Computed values

a single Mo adatom on one layer of pseudomorphic Ti on Ta(110)
functional: transition-state theory on PBEsol
remark: not checked against measurements; the program warned about an electronic state; the added element's arrangement is assumed
rate per path of hopping in the easiest direction (25 °C): 1500 s⁻¹
rate per path of hopping in the easiest direction (100 °C): 120000 s⁻¹
rate per path of hopping in the easiest direction (250 °C): 1.9e+07 s⁻¹
rate per path of hopping in the easiest direction (400 °C): 3.1e+08 s⁻¹

single W adatom on the Ru_0.75Ta_0.25 top layer of Ru(0001)
functional: transition-state theory on r2SCAN+rVV10
remark: not checked against measurements; the added element's arrangement is assumed
rate per path of hopping in the easiest direction (25 °C): 2.2e-17 s⁻¹
rate per path of hopping in the easiest direction (100 °C): 1.6e-11 s⁻¹
rate per path of hopping in the easiest direction (250 °C): 7.4e-05 s⁻¹
rate per path of hopping in the easiest direction (400 °C): 0.37 s⁻¹

single Mo atom adsorbed on Ir(111) at a biaxial strain of −1.5%
functional: transition-state theory on PBEsol with r2SCAN+rVV10's prefactor
remark: not checked against measurements
rate per path of hopping in the easiest direction (25 °C): 3200 s⁻¹
rate per path of hopping in the easiest direction (100 °C): 210000 s⁻¹
rate per path of hopping in the easiest direction (250 °C): 2.5e+07 s⁻¹
rate per path of hopping in the easiest direction (400 °C): 3.5e+08 s⁻¹

Al monomer on Cu(100)
functional: transition-state theory on r2SCAN+rVV10
remark: this method missed its lab check on barriers
rate per path of hopping in the easiest direction (25 °C): 2100 s⁻¹
rate per path of hopping in the easiest direction (100 °C): 170000 s⁻¹
rate per path of hopping in the easiest direction (250 °C): 2.5e+07 s⁻¹
rate per path of hopping in the easiest direction (400 °C): 4.1e+08 s⁻¹

single Cu adatom on the Mo_0.75Pt_0.25 top layer of Mo(110)
functional: transition-state theory on r2SCAN+rVV10
remark: not checked against measurements; the added element's arrangement is assumed
rate per path of hopping in the easiest direction (25 °C): 220000 s⁻¹
rate per path of hopping in the easiest direction (100 °C): 5.9e+06 s⁻¹
rate per path of hopping in the easiest direction (250 °C): 2.5e+08 s⁻¹
rate per path of hopping in the easiest direction (400 °C): 2e+09 s⁻¹

isolated Cu adatom on W(110) under 3% biaxial tensile strain
functional: transition-state theory on RPBE with r2SCAN+rVV10's prefactor
remark: not checked against measurements
rate per path of hopping in the easiest direction (25 °C): 1.7e+07 s⁻¹
rate per path of hopping in the easiest direction (100 °C): 1.5e+08 s⁻¹
rate per path of hopping in the easiest direction (250 °C): 1.7e+09 s⁻¹
rate per path of hopping in the easiest direction (400 °C): 6.7e+09 s⁻¹

C monomer on Co(0001)
functional: transition-state theory on RPBE
remark: the same calculation in r2SCAN+rVV10 missed its lab check on barriers; a lower route may have been missed
rate per path of hopping in the easiest direction (25 °C): 2.5e+08 s⁻¹
rate per path of hopping in the easiest direction (100 °C): 2.1e+09 s⁻¹
rate per path of hopping in the easiest direction (250 °C): 2.5e+10 s⁻¹
rate per path of hopping in the easiest direction (400 °C): 9.8e+10 s⁻¹

Au monomer on Ti(0001)
functional: transition-state theory on RPBE with PBEsol's prefactor
remark: the same calculation in r2SCAN+rVV10 missed its lab check on barriers
rate per path of hopping in the easiest direction (25 °C): 3.6e+10 s⁻¹
rate per path of hopping in the easiest direction (100 °C): 7.7e+10 s⁻¹

single Cu atom adsorbed on Ni(111) at a biaxial strain of −1.5%
functional: transition-state theory on RPBE
remark: not checked against measurements; only a scale, as the barrier is under 3 kT
rate per path of hopping in the easiest direction (25 °C): 1.7e+11 s⁻¹
rate per path of hopping in the easiest direction (100 °C): 2.7e+11 s⁻¹
rate per path of hopping in the easiest direction (250 °C): 4.6e+11 s⁻¹
rate per path of hopping in the easiest direction (400 °C): 6.2e+11 s⁻¹

a single Ta adatom on bare β-Mo2N(001)
functional: transition-state theory on r2SCAN+rVV10 with rev-vdW-DF2's prefactor
remark: this method missed its lab check on barriers; the adatom is metastable, as it's lower once it enters or rearranges the surface; the slab's magnetism may be an artefact
rate per path of hopping in the easiest direction (25 °C): 2.9e-05 s⁻¹
rate per path of hopping in the easiest direction (100 °C): 0.073 s⁻¹
rate per path of hopping in the easiest direction (250 °C): 550 s⁻¹
rate per path of hopping in the easiest direction (400 °C): 77000 s⁻¹

single Mo atom adsorbed on monolayer WSe2
functional: transition-state theory on HSE06//r2SCAN+rVV10 with r2SCAN+rVV10's prefactor
remark: the same calculation in r2SCAN+rVV10 missed its lab check on barriers; only a scale, as the barrier is under 3 kT
rate per path of hopping in the easiest direction (25 °C): 4.9e+11 s⁻¹
rate per path of hopping in the easiest direction (100 °C): 6.1e+11 s⁻¹
rate per path of hopping in the easiest direction (250 °C): 7.8e+11 s⁻¹
rate per path of hopping in the easiest direction (400 °C): 9e+11 s⁻¹

a single Rh adatom on two layers of pseudomorphic Co on Rh(111)
functional: transition-state theory on RPBE
remark: not checked against measurements; it's partly embedded in the top layer; the added element's arrangement is assumed; the prefactor is assumed, and may be tenfold off
rate per path of hopping in the easiest direction (25 °C): 4.8e+08 s⁻¹
rate per path of hopping in the easiest direction (100 °C): 4.1e+09 s⁻¹
rate per path of hopping in the easiest direction (250 °C): 5e+10 s⁻¹
rate per path of hopping in the easiest direction (400 °C): 2.1e+11 s⁻¹

single rhodium adatom on the fluorine-terminated (111) surface of silicon (one fluorine atom per top-layer atom)
functional: transition-state theory on rev-vdW-DF2 with r2SCAN+rVV10's prefactor
remark: the same calculation in r2SCAN+rVV10 missed its lab check on barriers; it lies within the top layers, so is no ordinary adatom; an idealized termination
rate per path of hopping in the easiest direction (25 °C): 7e-16 s⁻¹
rate per path of hopping in the easiest direction (100 °C): 2e-10 s⁻¹
rate per path of hopping in the easiest direction (250 °C): 0.00031 s⁻¹
rate per path of hopping in the easiest direction (400 °C): 0.86 s⁻¹